Computed values

DFT (PBEsol) run on La5OsSe4 in I4/m finished: density of states within about 0.2 eV of the Fermi energy = 0.937 states/eV per atom
DFT (r2SCAN) run on MnRhNiAl in Pmmm finished: density of states within about 0.2 eV of the Fermi energy = 0.324 states/eV per atom, Fermi velocity averaged over the Fermi surface = 5.082 10⁵ m/s, spin polarisation near the Fermi level = 38.28 %, Voigt–Reuss–Hill shear modulus = 86.31 GPa, E_Hill = 223.0 GPa, highest spin moment of any atom = 3.850 μ_B
MS1 run on HfPtNi4 in F-43m finished: density of states within about 0.2 eV of the Fermi energy = 0.828 states/eV per atom
DFT (PBEsol) run on Fe6InSi in R-3m, moments aligned ferromagnetically finished: density of states within about 0.2 eV of the Fermi energy = 0.805 states/eV per atom, spin polarisation near the Fermi level = -31.16 %, highest spin moment of any atom = 2.423 μ_B
DFT (PBEsol) run on Ti3Ir3Ge2Si in P-62m (remark: doubtful: the average over energy may be far from the value at the Fermi level itself, and can even change the other way) finished: density of states within about 0.2 eV of the Fermi energy = 0.729 states/eV per atom
DFT (r2SCAN) run on Y4Co4Ga in C2/m finished: density of states within about 0.2 eV of the Fermi energy = 0.946 states/eV per atom, Voigt–Reuss–Hill shear modulus = 27.91 GPa, E_Hill = 75.63 GPa, Poisson's ratio νH in the Hill approximation = 0.355, polycrystalline longitudinal elastic wave velocity vl = 4.389 km s⁻¹, transverse elastic wave velocity in the polycrystal = 2.082 km s⁻¹
MS-B86bl run on Zr4SnC2Sb in P-6m2, under an applied pressure of 9 GPa finished: density of states within about 0.2 eV of the Fermi energy = 0.419 states/eV per atom
AM05 run on LaTiAl2O6 in P4/mmm finished: density of states within about 0.2 eV of the Fermi energy = 0.280 states/eV per atom, spin polarisation near the Fermi level = 99.61 %, highest spin moment of any atom = 1.039 μ_B